rev-vdW-DF2 gives the band of the O-H stretch of OH bonded to two Al (the higher in wavenumber of 2 such; 3 modes per cell) at the reacting site before the step O-H* + MoF6 → O-MoF5* + HF on hydroxylated α-Al<sub>2</sub>O<sub>3</sub>(0001) with a bridging OH density of 15.3 nm⁻² (1.4 nm² cell) (remark: such values missed their lab check in r2SCAN+rVV10) a harmonic wavenumber (intensity-weighted mean) of 3732 cm-1.
RPBE ΔSCF on r2SCAN+rVV10 geometries gives a Mg atom (bonded to 6 C, and to 2 O of the surface) of intact adsorbed MgCp2 on Mo(110) with half a monolayer of O adsorbed at three-fold hollows in a (2×1) pattern (coverage 0.89 per nm²) (remark: not checked against measurements; partly dissociated, with a bond stretched by over 18%) a core-level Mg 2p3/2 binding-energy shift (relative to Mg bonded to 10 C in gaseous MgCp2, after adding the adsorbate-free surface's work function) of -0.93 eV.
dielectric-dependent range-separated hybrid r2SCAN predicts that free-standing 2H-WS<sub>2</sub> monolayer with Au at the W site (remark: such values missed their lab check) has a transition level above valence band (+1/0) of 0.86 eV, a transition level below conduction band (+1/0) of 2.07 eV, a transition level relative to the vacuum level (+1/0) of -5.57 eV, a transition level above valence band (0/-1) of 1.87 eV, a transition level below conduction band (0/-1) of 1.06 eV and a transition level relative to the vacuum level (0/-1) of -4.56 eV.
r2SCAN+rVV10 gives monoclinic (P21/c) HfO2 with Gd on 6.25% of the cation sites and compensating vacancies on 1.56% of the O sites (clamped to the polar phase's (001) plane at 0% biaxial strain, in its own lowest orientation, one quasi-random Hf30Gd2O63 cell) a density of 10.029 g/cm³ and an effective polar phonon frequency of 343 cm-1.